alpha-Zr2N2S | HSE | formation enthalpy -1.9 eV per atom
SrCaPt2 in Amm2 | GGA-PBEsol | formation enthalpy -0.7 eV per atom
silver nitrite in Imm2, No. 44 | HSE06+D3 | formation enthalpy -0.1 eV per atom; vs measured: formation enthalpy -44.36 kJ/mol (298.15 K)
RbCdAs in P63/mmc | r2SCAN+rVV10 | formation enthalpy -0.5 eV per atom
O3-NaScO2 in R-3m | rev-vdW-DF2 | formation enthalpy -3.0 eV per atom
CuS in P-3m1 | r2SCAN+rVV10 | formation enthalpy -0.2 eV per atom; vs measured: CuS (P63/mmc): formation enthalpy -53.1 kJ/mol, or -0.275 eV/atom (298 K)
NaLi3TiSe4 in P-43m, No. 215 | r2SCAN+rVV10 | formation enthalpy -1.3 eV per atom
TlIn5S8 in Cm, No. 8 | r²SCAN | formation enthalpy -0.7 eV per atom
Cs2KAsF6 in Fm-3m, No. 225 | r2SCAN+rVV10 | formation enthalpy -2.7 eV per atom
CsAg2As in R-3m, No. 166 | GGA-PBE | formation enthalpy -0.1 eV per atom
MgHg(CO3)2 in R-3, No. 148 | r²SCAN | formation enthalpy -1.6 eV per atom
NaLi2Cu2P2 in P6_3mc, No. 186 | r²SCAN | formation enthalpy -0.5 eV per atom
SrB2C2 in I4/mcm, No. 140 | r2SCAN+rVV10 | formation enthalpy -0.4 eV per atom
HfRhPdGa in F-43m, No. 216 | r²SCAN | formation enthalpy -0.8 eV per atom
K6CdO4 in P63mc | r²SCAN | formation enthalpy -1.3 eV per atom
SrTl2Bi in P4mm, No. 99 | r²SCAN | formation enthalpy -0.5 eV per atom
ordered Na0.5Li0.5Pd in Imm2, No. 44 | r²SCAN | formation enthalpy -0.2 eV per atom
PrAgBr4 in P3, No. 143 | r2SCAN+rVV10 | formation enthalpy -1.6 eV per atom
KBaI3 in R3c | r2SCAN+rVV10 | formation enthalpy -1.9 eV per atom
CuPaCl6 in R-3, No. 148 | r²SCAN | formation enthalpy -1.7 eV per atom
LiCaP in P4/nmm, No. 129 | r2SCAN+rVV10 | formation enthalpy -1.2 eV per atom
Ta3GaB4 in P-6m2 | r²SCAN | formation enthalpy -0.7 eV per atom
HfZr2N3 in P-3m1, No. 164 | r²SCAN | formation enthalpy -1.9 eV per atom
FeTiS in F-43m, No. 216 | HSE | formation enthalpy -0.4 eV per atom